Simulation summary

formula  symmetry  case  method  S (600 K, doping 1e+18 cm⁻³) [μV/K]  S (600 K, doping 1e+19 cm⁻³) [μV/K]  S (600 K, doping 1e+20 cm⁻³) [μV/K]  S (600 K, doping 1e+21 cm⁻³) [μV/K]
CsTh2(PO4)3  C2/c  holes  r2SCAN with spin–orbit coupling  746  548  350  157